First-principles data

a-InGaZnO4 model prepared by cooling at 270 K/ps, Ga atom (bonded to 4 O; 2.95 Å from the defect) at interstitial H (charge -1; as a hydroxyl; nearest metals Zn at 2.5 Å, In at 2.7 Å, Ga at 2.9 Å, In at 3.0 Å and In at 3.0 Å) | LAK on r2SCAN geometries (remark: such values missed their lab check; a learned potential made the glass; it may ionize in a larger cell; metals trap two of the electrons, and in HSE06 such forms are almost never as stable as charge +1) | ⁷¹Ga QCC (C_Q) 18.4 MHz